Simulation summary

near-interfacial V_O defect with one N atom added, a-SiO2 on a-InGaZnO4, model #2, z = 3.2 Å into amorphous InGaZnO4, with z = 0 at interface 1; TASK (remark: one site in one model; the same calculation in HSE06 missed its lab check); transition level above valence band of amorphous InGaZnO4 (+1/-1): 0.15 eV
Ni2Si [Pnma, no. 62], bound C–vacancy pair, with the vacancy on the Ni site,, lowest-energy Ni site, C coordinated by 3 Ni and 3 Si; r²SCAN (remark: not checked against measurements); binding energy of interstitial C to the vacancy (positive if they attract, without zero-point energy): 0.36 eV; binding energy of interstitial C to the vacancy (positive if they attract, with zero-point energy): 0.39 eV
interstitial H in a stack of amorphous Al2O3 between TiN(001) electrodes, 1.1 Å from the electrode's outer plane at interface 1, 8.6×10¹³ per cm²; PBEsol (remark: one site in one model; its own relaxation would lower it; not checked against measurements); formation energy at the electrode's Fermi level (against H2 molecules): 0.70 eV
4H-CSi, N_i-N_C, 4H polytype, charge 0, Cs symmetry, local vibrational mode: the 2nd highest of 5; RPBE at r2SCAN's lattice; harmonic wavenumber: 1052 cm-1
TaC(100) at zero adsorbate coverage, etch step HBr(g) → Br (on 1 Ta) + H (on 1 C) (HBr breaking its H-Br bond), cell area 1.29 nm²; r2SCAN+rVV10 (remark: not checked against measurements); reaction energy (from the separated reactants to the product): -1.54 eV
gas-phase dissociative electron attachment e⁻ + Ti(NH2)3(NMe2) → Ti(NH2)3 + NMe2⁻; PBE0-D3(BJ)//ωB97X-D3(BJ) (remark: not checked against measurements); thermochemical threshold energy at 0 K: 2.67 eV
*AlH2I → *AlH2 + *I over Mo(110); rev-vdW-DF2; Al-I distance in the transition state (breaking bond): 3.55 Å; magnitude of the transition state's imaginary frequency (rigid slab): 36 cm-1; net Bader charge on the adsorbate in the transition state: -0.37 e; zero-point correction to the forward barrier: -0.01 eV
pristine Co(0001), S atom (in CH3O2S; bonded to 2 O and C, and to Co of the surface) of reacted MeSO3H (split into CH3O2S (on Co) and OH (on Co)), coverage 1.19 × 10¹⁴ cm⁻²; r2SCAN on r2SCAN+rVV10 geometries (remark: other products may be lower); Bader charge of S (ground state): 1.81 e; Bader charge of S (with the core hole, counting its charge): 1.15 e; adsorbate's gain of Bader electrons with the core hole (which overstates the charge transfer): 0.73
HCl adsorbed on the Ni(111) surface; RPBE//rev-vdW-DF2 (remark: the same calculation in rev-vdW-DF2 missed its lab check); adsorption energy (negative if bound): 0.19 eV
the gas-phase reaction Al(N(CH3)2)(CH3)2 → Al(N(CH3)2)(CH3) + CH3; PBE0-D3(BJ) (remark: not checked against measurements); reaction enthalpy at 298 K: 335.3 kJ/mol; reaction entropy at 298 K and 1 bar: 155 J/(mol K)
Cl dopant at the O site of amorphous Ga-Zn-O with cation ratio Ga:Zn = 5:1, charge +1, as a chloride ion, with Cl bonded to Ga at 2.34 Å, Ga at 2.36 Å, Ga at 2.50 Å; r²SCAN (remark: a learned potential made the glass); highest harmonic wavenumber of the defect's atoms, with the host held: 332 cm-1; Bader charge of that Cl: -0.65 e
monoclinic HfO2, Va_O-F_O, O sites with 4 Hf ligands, mean bond length 2.20 Å, and 3 Hf ligands, mean bond length 2.08 Å, net spin moment 0 μB when the charge is -1 and 1 μB when it is -2; HISS (remark: a lower electronic state was found; the host also self-traps holes; such values missed their lab check); vertical emission energy if radiative (hole capture at charge -2): 5.47 eV
gaseous HfF4(CO), name: carbonyltetrafluorohafnium; ωB97X-D3(BJ); Hirshfeld charge on the Hf atom: 0.93 e; least positive Hirshfeld charge on one F atom: -0.28 e; most positive Hirshfeld charge on one F atom: -0.27 e; Hirshfeld charge on the carbonyl ligand: 0.17 e
perovskite compound LaYbO3, fully relaxed Pnma, axes a_pc ≤ b_pc ≤ c_pc, single-domain response at 0 K and constant strain; LDA; lowest principal static permittivity: 25.8; middle principal static permittivity: 29.3; highest principal static permittivity: 37.3
InGaZnO4 with an amorphous structure, O atom (bonded to 2 In and 1 Ga; 3.74 Å from the defect) at an O vacancy (charge 0; the missing O was bonded to 1 Ga and 3 Zn; nearest metals Ga at 1.5 Å, Zn at 1.5 Å, Zn at 2.6 Å, Zn at 2.7 Å and Ga at 3.6 Å); r²SCAN (remark: such values missed their lab check; a learned potential made the glass); quadrupole coupling C_Q of ¹⁷O: 5.23 MHz; field-gradient asymmetry η: 0.24
(110) CuI surface, vacancy left by removing a top Cu atom (originally bonded to 3 I) and 1 I, cell area 1.52 nm²; RPBE//r2SCAN+rVV10 (remark: not checked against measurements; includes a rearrangement of the surface; the vacancy's form may be peculiar to r2SCAN+rVV10); change in energy once the other metal atoms can change sites: -0.42 eV
[MoOF(OH)3]⁻ + HF = [MoOF2(OH)2]⁻ + H2O (aqueous); PBE0-D3(BJ)/SMD//B3LYP-D4 with 12 explicit outer waters (remark: not checked against measurements, and ωB97M-V/SMD's mean absolute error on binding constants is 1.8 log units); log10 of the equilibrium constant at 25 °C: 4.3
the gas-phase dissociative electron attachment e⁻ + RhCp(C2H4)(CO) → Rh(C2H4)(CO) + Cp⁻; B2GP-PLYP-D3(BJ)//ωB97X-D3(BJ) (remark: not checked against measurements); thermochemical threshold energy at 0 K: 2.13 eV
amorphous In-Ga oxide (In:Ga = 1:2), Ga atom (bonded to 6 O; 3.54 Å from the defect) at interstitial H (charge +1; as a hydroxyl; nearest metals Ga at 2.5 Å, Ga at 2.5 Å, Ga at 2.7 Å, Ga at 3.3 Å and Ga at 3.5 Å); HSE06 on r2SCAN geometries (remark: such values missed their lab check; a learned potential made the glass); quadrupole coupling C_Q of ⁷¹Ga: -17.8 MHz
amorphous SiO2 with 4.1 OH per nm², etch step (*O)3SiF + CHF3(g) → (*O)2SiF2 + *OCHF2 (CHF3 breaking the Si-O back bond), at the Si that starts bonded to F at 1.58, O at 1.60, O at 1.61 and O at 1.63 Å, whose 1.63 Å bond breaks, 1.45 nm² cell; RPBE//r2SCAN+rVV10 (remark: not checked against measurements; one patch of a glass that a learned potential made; one site of one small amorphous model; the reference surface relaxed to a lower form; the surface is metastable, as it has a lower form); adsorption energy before reaction (negative if bound): 0.31 eV; reaction energy (from the separated reactants to the product): -0.87 eV
organosilicate glass (SiCOH) with CH3/Si = 2/3 (Si27C18O45H54 model), reaction Si-CH3 + CH3OH → Si-OCH3 + CH4 of one molecule with one Si-CH3 bond, averaged over 3 representative bonds; r2SCAN on r2SCAN+rVV10 geometries (remark: barely checked against measurements; the glass is a bond-switching model; probably about 0.2 eV too low, to judge by coupled cluster on molecules); transition-state energy (relative to the free gas and the empty glass): 2.08 eV; activation barrier (from the molecule's lowest state beside the bond): 2.10 eV
a single Ir adatom on two layers of pseudomorphic Ru on Ir(111); r2SCAN+rVV10 (remark: this method missed its lab check on metal adatoms; the added element's arrangement is assumed); adsorption energy from the free atom (negative if bound): -6.401 eV
bare W(110), ordered monolayer of the phosphonic acid C12H27O3P (R-PO(OH)2 → RPO3H* + ½ H2, R = dodecyl); BEEF-vdW on rev-vdW-DF2 geometries (remark: not checked against measurements; a small difference, which magnifies errors); reaction energy per added molecule (on going from 3.54 to 4.04 per nm², negative if favourable): -2.5 eV; reaction energy per added molecule (on going from 4.04 to 4.72 per nm², negative if favourable): -3.7 eV
cubic AsGa, point defect Li_Ga, q = -2, n_def = 1 × 10²⁰ cm⁻³, no scattering by free carriers; HSE06 (partly with r2SCAN force constants) + T-matrix and Boltzmann transport (remark: the same calculation in r2SCAN missed its lab check on dopants that give free carriers; the defect's scattering is probably a little low; the change in the bonds probably reaches beyond the atoms calculated; from a small supercell, whose images affect the defect strongly); mean phonon-defect scattering rate from the force-constant change alone (0.5 THz): 0.047 ns⁻¹; mean phonon-defect scattering rate from the force-constant change alone (1 THz): 1.0 ns⁻¹; mean phonon-defect scattering rate from the force-constant change alone (1.5 THz): 14 ns⁻¹; mean phonon-defect scattering rate from the force-constant change alone (2 THz): 90 ns⁻¹; mean phonon-defect scattering rate from the force-constant change alone (3 THz): 49 ns⁻¹; mean phonon-defect scattering rate from the force-constant change alone (4 THz): 52 ns⁻¹
amorphous-phase Si3N4, one Ne atom, static structure, most stable location in one simulation box, center-to-nearest-atom distance in undisturbed glass: 2.59 Å, shortest contact: Ne···N 2.63 Å; r2SCAN+rVV10 (remark: a learned potential made the glass); Bader charge of Ne: -0.05 e; largest displacement of an atom of the glass: 0.05 Å; strain energy of the glass: 0.02 eV
p(2×2) asymmetric-dimer structure of clean Ge(100), GeCl4 adsorbed, supercell area of 1.28 nm²; HSE06-D3(BJ)//r2SCAN+rVV10 (remark: not checked against measurements); molecular adsorption energy (negative if bound): -0.66 eV
SiI3OC(CH3)(CHC(CH3)(O)) on CoSi2(111) terminated by silicon; rev-vdW-DF2 (remark: this method missed its lab check; a lower, chelated state may have been missed); adsorption energy (negative if bound): -1.40 eV; formation energy (against CH4(g), H2O(g), SiH4(g), HI(g) and H2(g)): 1.51 eV
180° ferroelectric domain wall lying in the (10-10) plane of wurtzite AlN, zigzag polarity-inversion boundary (IDB*), +3% strain along both axes perpendicular to the polar axis; LDA on r2SCAN+rVV10 geometries (remark: not checked against measurements); wall energy: 224.5 mJ/m²; barrier for the whole wall to move one step: 360.8 mJ/m²
amorphous In-Ga-Zn-O (In:Ga:Zn = 1:2:1), Zn atom (bonded to 4 O at 1.93 to 2.10 Å), pristine, quenched model 2; r²SCAN (remark: such values missed their lab check; a learned potential made the glass; the sign means little, as η is near 1); quadrupole coupling C_Q of ⁶⁷Zn: 10.3 MHz; field-gradient asymmetry η: 0.91
rutile-phase TiO2 containing 2 Y in place of Ti and 1 vacant O site per 8 formula units, (001) film, -2% biaxial misfit strain, most stable of the configurations tested, C2 phase, ideal rutile frame with a ≤ b; LDA (remark: not checked against measurements; its symmetry isn't settled; undoped rutile TiO2 comes out much too soft; includes local shifts around the defects); mean polar displacement of Ti along a: 0.076 Å; mean polar displacement of Ti along b: 0.076 Å; mean polar displacement of Ti along c: 0.000 Å
Ru(0001)-adsorbed SiH2N(C(CH3)(NCH3))(CH3); rev-vdW-DF2 (remark: some starts fell apart, so it may be short-lived); shortest bond from adsorbate N to surface Ru: 2.15 Å; shortest bond from adsorbate C to surface Ru: 2.16 Å; shortest bond from adsorbate Si to surface Ru: 2.34 Å; shortest bond from adsorbate H to surface Ru: 1.70 Å; longest C-N bond length within the adsorbate: 1.48 Å; C-C bond length within the adsorbate: 1.52 Å
amorphous In-Zn oxide (In:Zn = 1:3), metal with a share of the trapped electrons at an O vacancy (charge 0); LAK on r2SCAN geometries (remark: such values missed their lab check, which had only other elements; a learned potential made the glass; most sites may ionize in a larger cell; some sites include a lasting rearrangement of the glass); size of the quadrupole coupling C_Q of ¹¹⁵In (mean over 14 sites where that is In): 205 MHz; size of the quadrupole coupling C_Q of ¹¹⁵In (lowest of 14 sites where that is In): 117 MHz; size of the quadrupole coupling C_Q of ¹¹⁵In (highest of 14 sites where that is In): 297 MHz; scatter (1σ) of the size of the quadrupole coupling C_Q of ¹¹⁵In (over 14 sites where that is In): 57 MHz; size of the quadrupole coupling C_Q of ¹¹⁵In (mean over the 10 sites where it's bonded to 4 O): 200 MHz; size of the quadrupole coupling C_Q of ¹¹⁵In (mean over the 3 sites where it's bonded to 5 O): 195 MHz